When tantalum ruthenium oxide (TaRuO$_{4}$) in Cmmm is calculated with PBE, the density of states within about 0.2 eV of the Fermi level is 0.536 states/eV per atom, the spin polarisation near the Fermi level is -49.60 %, the shear modulus (Hill average) is 75.80 GPa, the Young's modulus (Hill average) is 204.8 GPa, the largest spin moment on one atom is 0.597 μB and the Poisson's ratio (Hill average) is 0.351.
When magnesium germanium nitride (MgGeN$_{2}$) in P3m1 is calculated with PBEsol, the lattice constant a is 3.209 Å, the lattice constant c is 5.369 Å, the density is 4.333 g/cm³, the mean distance to the nearest neighbour is 1.875 Å, the shortest distance from Ge to its first shell of neighbours is 1.758 Å and the longest distance from Ge to its first shell of neighbours is 1.758 Å. When MgGeN2 (Pna21) is measured, the density is 4.41 g/cm³ (X-ray density, X-ray powder diffraction).
We ran r2SCANh on NaPF6 in Fm-3m and found that its calculated smallest direct gap is 9.264 eV.
We ran PET-MAD-S 1.6 (machine-learned potential) on BiSb in P63mc and found that its energy relative to the R3m structure is 180.4 meV/atom.
When GeCTe$_{4}$ in Cc is calculated with PBE, the volume is 33 Å³ per atom.
We ran PBEsol on rutile stannic oxide ((001) biaxial strain, ε = +2.4%) and found that its energy relative to the unstrained cell is 11.24 meV/atom and its mean in-plane stress, positive in tension is 6.271 GPa.
When iridium ruthenium nickel silicide (IrRuNi$_{6}$Si$_{8}$) in Pm is calculated with LAK, the density of states within about 0.4 eV of the Fermi level is 0.291 states/eV per atom.
When cadmium zinc selenide (CdZn$_{2}$Se$_{3}$) in P3m1 is calculated with PBE (remark: without LO-TO splitting), the highest zone-center phonon frequency is 226 cm⁻¹.
We ran PBEsol on a 2D sheet of germanium monoselenide (GeSe) (isotropic in-plane strain of -1.5%) and found that its energy relative to the unstrained cell is 4.819 meV/atom and its mean in-plane stress, positive in tension is -1.212 N/m.
We ran PBE on δ′-dititanium nitride and found that its lattice constant a is 4.148 Å, its lattice constant c is 8.874 Å, its density is 4.773 g/cm³, its mean distance to the nearest neighbour is 2.052 Å, its shortest distance from N to its first shell of neighbours is 2.052 Å and its longest distance from N to its first shell of neighbours is 2.081 Å. In the lab, it shows a = 4.144, c = 8.787 Å (δ'). In the lab, Ti2N (P42/mnm) shows a density of 4.913 g/cm³ (X-ray density).
We ran PBEsol on CdHgS2 in P-4m2 and found that its volume is 25 Å³ per atom.
We ran PET-MAD-S 1.6 (machine-learned potential) on hcp cadmium metal (remark: doubtful: it relaxed to a cell whose proportions differ from the given one's by over 8%) and found that its lowest optical phonon at the zone centre (negative if imaginary) is 30.57 cm⁻¹.
When the Li-Eu-Bi compound LiEuBi in Pnma is calculated with PBE+U, the volume is 29 Å³ per atom.
We ran PBE on a 2D sheet of cadmium tin iodide (CdSnI$_{4}$) (using the PbSnI$_{4}$ cell parameters) and found that its ionization potential is 6.1 eV.
We ran MACE-MPA-0 (machine-learned potential) on In$_{3}$PAs$_{2}$ in P3m1 and found that its elastic constant C44 is 19.78 GPa, its Poisson's ratio (Hill average) is 0.325, its Vickers hardness (empirical estimate) is 3.455 GPa, its longitudinal speed of sound in a polycrystal is 4.170 km/s, its transverse speed of sound in a polycrystal is 2.123 km/s and its elastic Debye temperature is 231.5 K.
We ran MACE-MPA-0 (machine-learned potential) on ZnHgS2 in P3m1 and found that its shear modulus (Hill average) is 20.85 GPa, its Young's modulus (Hill average) is 55.72 GPa, its elastic constant C11 is 81.94 GPa, its elastic constant C12 is 44.49 GPa, its elastic constant C13 is 37.29 GPa and its elastic constant C33 is 110.3 GPa.